DFT results

[r2SCAN+rVV10] free-standing rutile (P42/mnm) TiO₂(001) slab with 10 cation layers, 2×2 cell, with 3 × (O added as a peroxide) on each face per 84 Å² cell (remark: not checked against measurements): avg. bond length of surface O (CN = 2) = 1.84 Å, mean Bader charge q_B of μ_2-O at the surface = -1.09 e, mean bond length of peroxide O bound to 1 cation (at the surface) = 1.87 Å, mean Bader charge of peroxide O bound to 1 cation (at the surface) = -0.52 e, surface peroxide O mean bond length, 2-fold cation coordination = 2.03 Å, mean Bader charge of peroxide O bound to 2 cations at the surface = -0.66 e